First-principles data

When CsRbPtI6 [F-43m, #216] is calculated with DFT (LDA), the computed smallest valence-to-conduction band gap at the same k-point is 0.383 eV.
When La2NiSiO6 [P4/mmm, #123] is calculated with DFT-r2SCAN (remark: not the ground state), the DOS within ~0.2 eV of EF is 0.040 states/eV per atom, the spin polarisation of the electronic states near the Fermi level is -33.24 % and the maximum local spin moment is 1.609 Bohr magnetons.